CoAgCu3 [Imm2]
functional: PBEsol
DOS near EF (about ±0.2 eV): 0.858 states/eV per atom
spin polarization around the Fermi energy: -65.43 %
max. atomic spin moment ms: 1.524 Bohr magnetons

(11-20)-oriented ThCu2 surface [P6/mmm], 10.8 Å film
functional: optB86b-vdW
DOS near EF (about ±0.2 eV): 0.882 states/eV per atom

rocksalt lutetium bismuthide [Fm-3m]
functional: LDA
DOS near EF (about ±0.2 eV): 0.146 states/eV per atom

AuAg, thin film exposing the (11-20) face, about 9 Å thick ({110} on the underlying cubic axes), with Pd for the outermost Ag
functional: PBE
DOS near EF (about ±0.2 eV): 0.344 states/eV per atom

(10-10)-oriented dhcp palladium surface, 9.5 Å film
functional: RPBE
remark: doubtful
DOS near EF (about ±0.2 eV): 2.127 states/eV per atom

(0 0 1)-oriented InGaBi2 surface [P-4m2], 4.7 Å film
functional: LDA
remark: doubtful: the k-mesh, or the interpolation on it, may be too coarse
DOS near EF (about ±0.2 eV): 0.217 states/eV per atom

(10-10)-oriented Ti3CN2 surface [P-3m1], 7.9 Å film
functional: PBE
DOS near EF (about ±0.2 eV): 0.416 states/eV per atom

corundum-type Ti2O3 [R-3c], (0001) surface, 9.3 Å film
functional: LDA
DOS near EF (about ±0.2 eV): 1.045 states/eV per atom

(11-20)-oriented InGaTe2 surface [R-3m], 6.3 Å film
functional: PW91
DOS near EF (about ±0.2 eV): 0.284 states/eV per atom

TiNbRu2 [P4/mmm]
functional: revPBE
DOS near EF (about ±0.2 eV): 0.746 states/eV per atom
⟨vF⟩: 3.543 10⁵ m/s

nickel monosilicide [Pmmn]
functional: PBEsol
DOS near EF (about ±0.2 eV): 0.277 states/eV per atom
⟨vF⟩: 5.843 10⁵ m/s

TiN, (110) film, about 8 Å thick
functional: WC
DOS near EF (about ±0.2 eV): 0.493 states/eV per atom

WMoC [R3m]
functional: optB88-vdW
DOS near EF (about ±0.2 eV): 0.508 states/eV per atom
⟨vF⟩: 5.618 10⁵ m/s

(11-20)-oriented HfTaC2 surface [R-3m], 6.4 Å film
functional: r2SCAN
DOS near EF (about ±0.2 eV): 0.356 states/eV per atom

(11-20)-oriented TaNbC2 surface [P-6m2], 7.3 Å film
functional: PBE
DOS near EF (about ±0.2 eV): 0.514 states/eV per atom

MnP-type IrSi [Pnma], (100) surface, 16.7 Å film
functional: PBE
DOS near EF (about ±0.2 eV): 0.545 states/eV per atom

vulcanite (copper monotelluride)
functional: PBEsol+D3(BJ)
DOS near EF (about ±0.2 eV): 0.369 states/eV per atom
⟨vF⟩: 6.803 10⁵ m/s

3R-NbS2 [R3m], sheet, 3 layers
functional: optB88-vdW
DOS near EF (about ±0.2 eV): 0.962 states/eV per atom

(1 1 0)-oriented Ni2MgSn surface [Fm-3m], 8.6 Å film
functional: PBEsol
DOS near EF (about ±0.2 eV): 0.556 states/eV per atom

(0 1 0)-oriented orthorhombic platinum silicide surface [Pnma], 3.6 Å film
functional: PBEsol
DOS near EF (about ±0.2 eV): 0.620 states/eV per atom

(0 0 1)-oriented NiAl5 surface [P2/m], 19.4 Å film
functional: r²SCAN+rVV10
remark: doubtful: the cells may differ in a second way, such as a distortion that only some of them made, so their differences needn't come from the stated change
DOS near EF (about ±0.2 eV): 0.376 states/eV per atom

Fe3C, (100) film, about 8 Å thick, with Co for the outermost Fe
functional: revPBE
DOS near EF (about ±0.2 eV): 0.866 states/eV per atom
spin polarization around the Fermi energy: -40.28 %
max. atomic spin moment ms: 2.922 Bohr magnetons

YMnAl, thin film exposing the (100) face, about 10 Å thick (on the ordered crystal's own axes)
functional: PBE
DOS near EF (about ±0.2 eV): 0.974 states/eV per atom
spin polarization around the Fermi energy: -12.61 %
max. atomic spin moment ms: 2.748 Bohr magnetons

Ti [Fm-3m], (001) surface, 6.2 Å film
functional: PBE
DOS near EF (about ±0.2 eV): 2.323 states/eV per atom